Computed values

compound  space group  case  functional  remark  result  experimental value
LiPd4AgAl2  R-3m, no. 166  Ni atom occupying an Ag lattice site, 1 in 4  PET-OMat-S (machine-learned potential)  -  substitution energy -0.2 eV  -
KCuS2  Cmcm  (100) surface, 13.5 Å film  PBEsol+D3(BJ)  doubtful: it includes the strain energy of another functional's geometry  surface formation energy 0.4 J m-2  -
Ba3Zr2O7  I4/mmm, no. 139  neutral vacant O site (site 2 of 3), 24-atom cell  DFT-PBE  -  theoretical widest band gap in the vicinity of the Fermi level 2.542 eV; theoretical HOMO-LUMO gap 0.000 eV  -
ordered In0.5Al0.5N  I-42d, no. 122  (110) face, 6.6 Å film  PET-MAD-S 1.6 (machine-learned potential)  -  surface formation energy 1.9 J m-2  -
HfZrGeTiO8  I-4  -  DFT-PBEsol  doubtful: the cell and its end members may not have kept one structure  ΔE_mix vs. I-4 HfZr2TiO8 and I-4 HfGe2TiO8 -50.15 meV atom⁻¹  -
MoRu2Al  Fm-3m, no. 225  In atom occupying an Al lattice site, 1 in 8  AM05  -  electronic density of states near the Fermi level (within about 0.4 eV) 0.775 states/eV per atom  -
dhcp cobalt  -  -  DFT-r2SCAN  -  net magnetization 1.8 Bohr magnetons per atom  Co (fcc, Fm-3m): saturation moment per atom 1.7 μB (approximate value)
Ir2P (diiridium phosphide)  Fm-3m, no. 225  -  DFT-PBEsol  -  electronic density of states near the Fermi level (within about 0.4 eV) 0.356 states/eV per atom  -
TiTaC2  R-3m  (11-20) surface, 6.2 Å film  DFT-PBEsol  -  surface formation energy 3.9 J m-2  -
InGa5As6  P3m1, no. 156  -  DFT-PBEsol  -  formation energy -0.3 eV atom⁻¹  -
GeSi2N4  P21/m, no. 11  O atom occupying a N lattice site (site 3 of 4), 1 in 16  DFT-PBEsol  -  total spin moment m_s of the cell 1 μB; largest local magnetic moment (spin contribution) 0.122 μB  -
TiNbCN  R3m  -  DFT-r2SCAN  -  mean atomic volume 10 Å³/atom  -